Simulation summary

Task: estimate the HSE06-D3(BJ)//r2SCAN+rVV10 result for the reaction Zr-O-H* + GaMe3 → Zr-O-GaMe2* + CH4 (next cycle's ligand exchange; following O-H* + ZrCl4 → O-ZrCl3* + HCl and then O-ZrCl3* + H2O → O-ZrCl2(OH)* + HCl and then O-ZrCl2(OH)* + H2O → O-ZrCl(OH)2* + HCl and then O-ZrCl(OH)2* + H2O → O-Zr(OH)3* + HCl; the grafted Zr is bonded to one O and one OH of the surface) on α-cristobalite SiO2(101) with 4.9 single silanols per nm² (1.63 nm² cell) (remark: r2SCAN+rVV10 missed its lab check on barriers).
Answer: intrinsic activation energy (adsorbed state to transition state) 0.73 eV, ΔE$_{TS}$ (vs. separated reactants) -0.10 eV, reverse barrier from the adsorbed products 1.45 eV and overall energy barrier including desorption (largest rise from any state to a subsequent one) 0.73 eV

Q: What does DFT-PBEsol give for O diffusion along the Σ19 (116)[1-10] symmetric tilt grain boundary in bcc W (remark: the same calculation in r2SCAN missed its lab check)?
A: The ΔE for moving the solute from its most stable bulk W site to the segregation site (negative = downhill) is -3.42 eV.